Calculated properties

a-YSiAlOx (Y:Si:Al = 36:35:29) | r2SCAN (remark: a learned potential made the glass) | formation energy: -3.305 eV/atom
a-SiMgOx (Si:Mg = 95:5) | r2SCAN (remark: a learned potential made the glass) | formation energy: -2.908 eV/atom
a-Ga–Si–S (11 at.% Ga, 18 at.% Si and 71 at.% S) | r²SCAN+D3 (remark: a learned potential made the glass) | formation energy: -0.486 eV/atom
a-Ge–Te–S (18 at.% Ge, 14.8 at.% Te and 67.2 at.% S) | r²SCAN+D3 (remark: a learned potential made the glass) | formation energy: -0.106 eV/atom
a-Si-La-O-N (cation ratio Si:La = 72:28, N/(N+O) = 0.16) | r2SCAN (remark: a learned potential made the glass) | formation energy: -2.807 eV/atom
a-Ge–Si–S (40 at.% Ge, 15 at.% Si and 45 at.% S) | r²SCAN+D3 (remark: a learned potential made the glass) | formation energy: -0.241 eV/atom
a-Ga–Si–S (15 at.% Ga, 20 at.% Si and 65 at.% S) | r²SCAN+D3 (remark: a learned potential made the glass) | formation energy: -0.621 eV/atom
amorphous Mg45Al40.5Y8Si6.5 oxide | r2SCAN (remark: a learned potential made the glass) | formation energy: -3.043 eV/atom